First-principles data

Q: What does r²SCAN give for Ta solute at the Σ7(21-30)[0001] STGB in hcp Ru (solute replacing Ru at 0.8 Å from the GB plane, coverage of 1 atom per 0.61 nm²) (remark: this method missed its lab check)?
A: The segregation energy ΔE_seg from a bulk Ru substitutional site (negative if bound) is -0.56 eV.